DFT results

gas-phase conversion of AlCl3 to Al(SiH3)Cl2 via silylation by SiH4 with release of HCl by transition-state theory with Eckart tunneling on PW6B95-D3(BJ)//ωB97X-D3(BJ) (remark: not checked against measurements) => log10 of the high-pressure-limit rate constant (cm³ molecule⁻¹ s⁻¹) at 100 °C -33.6, log10 of the high-pressure-limit rate constant (cm³ molecule⁻¹ s⁻¹) at 200 °C -29.1, log10 of the high-pressure-limit rate constant (cm³ molecule⁻¹ s⁻¹) at 300 °C -26.1, log10 of the high-pressure-limit rate constant (cm³ molecule⁻¹ s⁻¹) at 400 °C -24.0
amorphous Al2O3 on β-Ga2O3(-201), Ga atom (bonded to 4 O at 1.77 to 2.08 Å; 5.0 Å from the defect's centre; 0.2 Å into the β-Ga2O3 from the interface) at an O vacancy with added H (charge +3; 4.6 Å into the β-Ga2O3 from the interface) in a stack by r2SCAN ΔSCF on HSE06 geometries (remark: atoms' shifts narrowly missed their lab check; one small model of the interface; the glass has partly ordered; includes a wider rearrangement of the stack; atoms move off their sites; the passivant doesn't stay bonded at the defect) => core-level Ga 2p binding-energy shift (relative to the mean line inside the β-Ga2O3 without the defect) 1.06 eV
tetragonal polymorph of ZrO2 (P42/nmc), epitaxially strained to the (111) plane of the polar phase at +1% biaxial strain, in its own lowest-energy orientation by DFT-LDA (remark: the same calculation in r2SCAN+rVV10 missed its lab check) => total energy difference with respect to the Pca2_1 ferroelectric film 13.7 meV per formula unit
Zn at the Σ7 (21-30)[0001] symmetric tilt grain boundary in hcp Ru, substituting on the most open Ru site, one solute atom per 0.61 nm² by r²SCAN (remark: this method missed its lab check) => solute binding energy relative to a substitutional site in bulk Ru, negative if bound -0.92 eV